Calculated properties

formula & system & theory & remark & ΔE$_{seg}$ from a substitutional site in bulk WSi$_2$ (negative = attractive) [eV] \\
\hline
Ta replacing W at the (103)[010] STGB in C11b WSi$_2$ & solute on the W site 2.0 Å away from the interface plane, boundary area of 1.00 nm² per solute atom & r2SCAN meta-GGA & not checked against measurements & -0.10 \\